First-principles data

Task: estimate the r2SCAN+rVV10 result for the reaction Sn-O + H2O → Sn-OH + H-O of one molecule with one Sn-O bond in glassy SnO2 (at one 2.05 Å bond picked for a low transition state, with the attacked Sn bonded to 5 O, and the leaving O to 3 Sn at angles of 106° and 126° to the bond, with the molecule beside it, before it reacts) (remark: a learned potential made the glass; other bonds change too).
Answer: Bader charge of the attacked Sn 2.52 e, Bader charge of the leaving O -1.28 e, Bader charge of the molecule's O -1.32 e and Bader charge of the transferred H 0.67 e

Task: estimate the r2SCAN+rVV10 result for the reaction Sn-O + H2O → Sn-OH + H-O of one molecule with one Sn-O bond in glassy ZnSnO3 (at one 2.03 Å bond picked as typical, with the attacked Sn bonded to 6 O, and the leaving O to 1 Zn and 2 Sn at angles of 106° and 128° to the bond, before the molecule comes) (remark: a learned potential made the glass).
Answer: Bader charge of the attacked Sn 2.54 e and Bader charge of the leaving O -1.28 e